Simulation summary

Crystal & Space group & Functional & Result & lab value \\
\hline
Y$_2$MgGeO$_6$ & P2$_1$/c, #14 & DFT-HSE06 & theoretical least direct gap 6.72 eV & - \\
RaThBr$_6$ & P$\bar{1}$, #2 & r²SCAN+rVV10 & net magnetic moment 0.0 μB per atom & - \\
SbAsClF$_7$ & P$\bar{1}$, #2 & r²SCAN+D4 & formation energy -2.2 eV per atom & - \\
K$_3$Au$_5$ & P$\bar{6}$m2, #187 & DFT-r2SCAN & density 8.98 g/cm³; energy above competing phases 47 meV/atom; cohesive energy 2.77 eV/atom; states at Fermi level 0.35 per eV per atom & - \\
CsCrCl$_3$ & P2$_1$/c, #14 & r²SCAN+rVV10 & formation energy -1.8 eV per atom & - \\
CsNaP$_3$ & Fmmm, #69 & HSEsol & theoretical least direct gap 1.33 eV; density 3.20 g/cm³ & - \\
VReB$_2$ & P2$_1$/c, #14 & DFT-PBE & density 11.22 g/cm³; energy above competing phases 35 meV/atom; cohesive energy 7.01 eV/atom; states at Fermi level 0.38 per eV per atom & - \\
SmPt4In & F-43m, #216 & DFT-r2SCAN & density 15.68 g/cm³; energy above competing phases -10 meV/atom; states at Fermi level 0.55 per eV per atom & - \\
V$_4$Ir$_2$CN & P$\bar{3}$m1, #164 & DFT-r2SCAN & density 11.29 g/cm³; energy above competing phases 25 meV/atom; cohesive energy 6.45 eV/atom; states at Fermi level 0.52 per eV per atom & - \\
RbAlBr$_4$ & Pnma, #62 & r²SCAN+rVV10 & net magnetic moment 0.0 μB per atom & - \\
Na$_8$Li$_{15}$F$_{23}$ & P$\bar{1}$, #2 & r²SCAN+rVV10 & density 2.62 g/cm³; cohesive energy 4.22 eV/atom & - \\
V14Se3S33 & P1 & r²SCAN+rVV10 & density 3.34 g/cm³; energy above competing phases 34 meV/atom; cohesive energy 4.44 eV/atom; states at Fermi level 0.00 per eV per atom & - \\
LiScPtZn & F$\bar{4}$3m, #216 & DFT-r2SCAN & ratio of the density of states at the Fermi level to its mean on the fuller side 2.28; mean density of states on the fuller side 0.39 per eV per atom & - \\
LuMnCoSi2 & I-4m2 & DFT-r2SCAN & shear modulus 81 GPa; Young's modulus 202 GPa & - \\
monoclinic Ga$_2$S$_3$ & Cc, #9 & DFT-HSE06 & theoretical least direct gap 2.98 eV & band gap 3.2 eV \\
ThTe$_2$Se & Cmcm, #63 & HSEsol & theoretical band gap 0.0 eV & - \\
ordered TlI$_{0.5}$Br$_{0.5}$ & R$\bar{3}$m, #166 & r²SCAN+rVV10 & net magnetic moment 0.0 μB per atom & - \\
KBe$_2$PS & I4mm, #107 & DFT-r2SCAN & density 2.25 g/cm³ & - \\
half-Heusler MnNiSb & F$\bar{4}$3m, #216 & DFT-PBE & formation energy -0.2 eV per atom & - \\
BaZnSbH & P3m1, #156 & DFT-PBE & net magnetic moment 0.0 μB per atom & - \\
MgBr2 & P-3m1 & DFT-HSE06 & theoretical least direct gap 5.58 eV & band gap 8.2 eV \\
TlBiSe$_2$ & R$\bar{3}$m, #166 & r²SCAN+rVV10 & formation energy -0.5 eV per atom & - \\
CsZnPO$_4$ & P$\bar{3}$, #147 & DFT-r2SCAN & density 4.19 g/cm³; energy above competing phases 12 meV/atom; cohesive energy 4.72 eV/atom & - \\
Na2Li5Ca4Bi5 & I-4 & DFT-HSE06 & theoretical least direct gap 1.61 eV & - \\